Calculated properties

Within PBE0-D3(BJ)//ωB97X-D3(BJ), gaseous AsH(NEtMe)2 (name: bis(ethylmethylamino)arsine) (remark: not checked against measurements) is found to have a vertical ionization energy of 7.39 eV and an adiabatic ionization energy of 7.07 eV. Within CCSD(T)//ωB97X-D3(BJ), gaseous LaCl2(NEtMe) (name: dichloro(ethylmethylamido)lanthanum) (remark: not checked against measurements) is found to have a vertical ionization energy of 8.42 eV, an adiabatic ionization energy of 7.64 eV, a vertical electron affinity of 0.91 eV, an adiabatic electron affinity of 1.00 eV and an anion vertical detachment energy of 1.13 eV.